Au host with Te solute by r²SCAN -> slope of the stacking-fault energy -7.554 mJ/m² per at.%, stacking-fault energy of the pure metal 32.428 mJ/m², volume added per dissolved atom 9.520 Å³
Ti host with Mo solute by r²SCAN -> slope of the stacking-fault energy -16.940 mJ/m² per at.%, stacking-fault energy of the pure metal 349.498 mJ/m², volume added per dissolved atom -2.280 Å³